DFT results

| Crystal | Case | Method | Remark | Result |
|---|---|---|---|---|
| pair of (001) TiN electrodes separated by amorphous HfO2 and amorphous SiO2 (stack enriched in O by 1.7 atoms/nm²) | model's 13 Hf atoms bonded to seven O in the amorphous HfO2 in a stack | PBEsol on r2SCAN geometries | atoms' shifts narrowly missed their lab check; one small model of the interface; the shift's zero is unsure by a few tenths of an eV; the frozen core made Hf's shifts 21% too large in test molecules | mean initial-state Hf 4f binding-energy shift (relative to the mean line 3 to 5.5 Å from the metal in the amorphous HfO2) 0.38 eV; lowest initial-state Hf 4f binding-energy shift (relative to the mean line 3 to 5.5 Å from the metal in the amorphous HfO2) -0.41 eV; highest initial-state Hf 4f binding-energy shift (relative to the mean line 3 to 5.5 Å from the metal in the amorphous HfO2) 0.83 eV |
| m-phase HfO2(010) film between TiN(001) contacts | model's 3 Hf atoms bonded to six O and one N in the monoclinic HfO2(010) in a stack | PBEsol on r2SCAN geometries | atoms' shifts narrowly missed their lab check; one small model of the interface; the stack has a lower, rebuilt form; the shift's zero is unsure by a few tenths of an eV; the frozen core made Hf's shifts 21% too large in test molecules | mean initial-state Hf 4f binding-energy shift (relative to the mean line 3 to 5.5 Å from the metal in the monoclinic HfO2(010)) 0.13 eV; lowest initial-state Hf 4f binding-energy shift (relative to the mean line 3 to 5.5 Å from the metal in the monoclinic HfO2(010)) -0.18 eV; highest initial-state Hf 4f binding-energy shift (relative to the mean line 3 to 5.5 Å from the metal in the monoclinic HfO2(010)) 0.56 eV |
| HfO2 on (110) GaAs | model's 6 Hf atoms bonded to five O and one As in the amorphous HfO2 in a stack | PBEsol on HSE06 geometries | atoms' shifts narrowly missed their lab check; one small model of the interface; the frozen core made Hf's shifts 21% too large in test molecules | mean initial-state Hf 4f binding-energy shift (relative to the mean line inside the amorphous HfO2) 0.13 eV; lowest initial-state Hf 4f binding-energy shift (relative to the mean line inside the amorphous HfO2) 0.01 eV; highest initial-state Hf 4f binding-energy shift (relative to the mean line inside the amorphous HfO2) 0.25 eV |
| monoclinic HfO2(010) between Pt(111) electrodes | model's 4 Hf atoms bonded to five O and one Pt in the monoclinic HfO2(010) in a stack | PBEsol on r2SCAN geometries | atoms' shifts narrowly missed their lab check; one small model of the interface; the shift's zero is unsure by a few tenths of an eV; the frozen core made Hf's shifts 21% too large in test molecules | mean initial-state Hf 4f binding-energy shift (relative to the mean line 3 to 5.5 Å from the metal in the monoclinic HfO2(010)) -0.02 eV; lowest initial-state Hf 4f binding-energy shift (relative to the mean line 3 to 5.5 Å from the metal in the monoclinic HfO2(010)) -0.18 eV; highest initial-state Hf 4f binding-energy shift (relative to the mean line 3 to 5.5 Å from the metal in the monoclinic HfO2(010)) 0.10 eV |
| a-HfO2-coated a-SiO2 | model's 14 Hf atoms bonded to seven O in the amorphous HfO2 in a stack | PBEsol on HSE06 geometries | atoms' shifts narrowly missed their lab check; one small model of the interface; the frozen core made Hf's shifts 21% too large in test molecules | mean initial-state Hf 4f binding-energy shift (relative to the mean line inside the amorphous HfO2) 0.02 eV; lowest initial-state Hf 4f binding-energy shift (relative to the mean line inside the amorphous HfO2) -0.40 eV; highest initial-state Hf 4f binding-energy shift (relative to the mean line inside the amorphous HfO2) 0.52 eV |
| HfO2/SiO2 on Si(001) (model 2) | model's 15 Hf atoms bonded to seven O in the amorphous HfO2 in a stack | PBEsol on HSE06 geometries | atoms' shifts narrowly missed their lab check; one small model of the interface; the frozen core made Hf's shifts 21% too large in test molecules | mean initial-state Hf 4f binding-energy shift (relative to the mean line inside the amorphous HfO2) 0.26 eV; lowest initial-state Hf 4f binding-energy shift (relative to the mean line inside the amorphous HfO2) -0.21 eV; highest initial-state Hf 4f binding-energy shift (relative to the mean line inside the amorphous HfO2) 0.87 eV |